First-principles data

Calculations on GdNiSn4Ge2 in R-3m, no. 166 with r2SCAN yield a DOS near EF (about ±0.2 eV) of 0.310 states/eV per atom, a spin polarisation of the electronic states near the Fermi level of 1.44 % and a maximum spin magnetic moment on a single atom of 6.827 μ_B.

With RPA@r2SCAN, we obtain for Sc2RuNi in P4/mmm, no. 123 a ΔHf of -0.6 eV atom⁻¹.

With HSE06, we obtain for CaCrRh2 in P4/mmm, no. 123 (3 GPa) a calculated VBM–CBM gap of 0.0 eV.

With PBEsol, we obtain for CrNi6Pb in P4/mmm, no. 123 a ρ_calc of 10.67 g/cc, an average nearest-neighbor distance ⟨dNN⟩ of 2.473 Å, a unit-cell edge length a of 3.626 Å, a lattice parameter c of 7.237 Å and a mean distance between the lead site and the 12 closest atoms of 2.646 Å.

With PBEsol, we obtain for In2Al2B3N7 in Imm2 a reciprocal of the direction-averaged inverse hole effective mass of 0.689 m_0.

With RS-DDH, we obtain for 4H-germanium carbide in P6_3mc, no. 186 (ε_[0001] = -4.5%, uniaxial) a calculated VBM–CBM gap of 2.6 eV.

With r2SCAN, we obtain for Zr2TaC2 in C2/c, no. 15 a Debye temperature from elastic wave velocities of 519.9 K.

With GLLB-SC, we obtain for C10H4N2S2 in P-1, no. 2 (4 GPa) a reciprocal of the direction-averaged inverse hole effective mass of 1.270 m_0.

With BEEF-vdW, we obtain for Ba3CaGe2O9 in P-3m1, no. 164 (at the lattice parameters of Ba3CaSn2O9) a DOS near EF (about ±0.4 eV) of 0.771 states/eV per atom.

With PBEsol, we obtain for Sc5SeS4 in R-3m, no. 166 a DOS near EF (about ±0.2 eV) of 0.546 states/eV per atom, a Hill shear modulus of 56.99 GPa, a polycrystalline Young's modulus (Hill) of 144.9 GPa, a single-crystal elastic constant C11 of 178.8 GPa, a single-crystal elastic constant C12 of 54.82 GPa and a single-crystal elastic constant C13 of 83.15 GPa.

Calculations on DyCu2Si2 in I4/mmm, no. 139 (+2% uniaxial deformation along [001], cell otherwise fixed) with PBEsol yield an average nearest-neighbor distance ⟨dNN⟩ of 2.504 Å, a smallest first-neighbour distance of copper of 2.381 Å and a longest Cu bond length in the first coordination shell of 2.381 Å.

With LDA (VWN), we obtain for K2MgCoH6 in P-3m1, no. 164 (10 GPa) a DOS near EF (about ±0.2 eV) of 0.281 states/eV per atom.

With WC, we obtain for Li2CdPbO4 in P2/m a volume per atom of 12 Å³/atom.

With r2SCAN, we obtain for PbHfSiO5 in C2/c, no. 15 (-1.5% (100) biaxial strain) a unit-cell edge length a of 6.931 Å, a b-axis lattice constant of 9.065 Å, a lattice parameter c of 7.381 Å, a ρ_calc of 7.739 g/cc, an average nearest-neighbor distance ⟨dNN⟩ of 1.806 Å and a smallest first-neighbour distance of oxygen of 1.637 Å.

With MACE-MPA-0 (machine-learned potential), we obtain for Ti3Fe2Pd in P4/mmm, no. 123 a Hill shear modulus of 48.14 GPa, a polycrystalline Young's modulus (Hill) of 130.2 GPa, a single-crystal elastic constant C11 of 225.0 GPa, a single-crystal elastic constant C12 of 101.5 GPa, a single-crystal elastic constant C13 of 129.9 GPa and a single-crystal elastic constant C33 of 157.8 GPa.

Calculations on Cd6TiO8 in Fm-3m, no. 225 (4 GPa) with r2SCAN yield a volume per atom of 13 Å³/atom.

Calculations on V2Sn3Se10 in P-3m1 (at 4 GPa) with rVV10 yield a volume per atom of 23 Å³/atom.

Calculations on ScWO4 in Cmmm, no. 65 with HSE06 yield a calculated VBM–CBM gap of 0.0 eV.

With rVV10, we obtain for C4H12Si in Pnma, no. 62 (2 GPa) an electron band mass of 0.57 m_0.

Calculations on W2MoSiC4 in P3m1, no. 156 (ordered, space group P3m1, 10% unlike pairs) with optB88-vdW (remark: doubtful: it includes the strain energy of another functional's geometry) yield a ΔHf of 0.3 eV atom⁻¹.

With LDA, we obtain for HgInGa4Se8 in P-42m, no. 111 (-0.5% (001) biaxial strain) a DOS near EF (about ±0.4 eV) of 0.276 states/eV per atom.

With GFN1-xTB (tight binding), we obtain for WMoSSe3 in P2_1/m, no. 11 (1.5 GPa) a calculated VBM–CBM gap of 1.2 eV.

Calculations on MgZn2Cl6 in C2/m, no. 12 with G0W0+BSE yield a binding energy Eb of the lowest-energy direct exciton of 1.034 eV and a refractive index at 589 nm including excitonic effects of 1.905.

With PBEsol+DMFT, we obtain for Mo4Au3O12 in Im-3, no. 204 (at the lattice parameters of Mo4Cu3O12) a calculated VBM–CBM gap of 0.0 eV.

With PBEsol, we obtain for UFeS3 in Cmcm, no. 63 a volume per atom of 16 Å³/atom.

With evGW@r2SCAN, we obtain for In2HfSiO7 in Cm, no. 8 a calculated lowest direct bandgap of 5.510 eV.

Calculations on Ag2Al2STe3 in P1, no. 1 (ordered, space group P1, 50% unlike pairs) with HSE06 yield a total energy with respect to the C2-ordered phase of 0.007 meV atom⁻¹.

With r2SCAN+D3(BJ), we obtain for W3MoSe6Te2 in Pmm2, no. 25 an electron band mass of 0.59 m_0.

Calculations on rock-salt KBr in Fm-3m (-3% uniaxial strain along [111]) with evGW0@r2SCAN yield a calculated lowest direct bandgap of 7.688 eV. As measured, unstrained KBr (Fm-3m) has a band gap of 7.4 eV.

With AM05, we obtain for HgGa4P4Te in R3m (remark: doubtful: it includes the strain energy of another functional's geometry) a ΔHf of -0.3 eV atom⁻¹.

With HSE06, we obtain for Cr6AlP in Pm-3, no. 200 a compression modulus of 272 GPa.

With PBEsol, we obtain for WCo3Al2 in P4/mmm, no. 123 a DOS near EF (about ±0.2 eV) of 0.473 states/eV per atom.